Simulation summary

| Formula | Space group | Functional | Volume per atom [A^3/atom] |
|---|---|---|---|
| SrCaHfZrO$_{6}$ | #82 | MACE-MPA-0 (machine-learned potential) | 13.8 |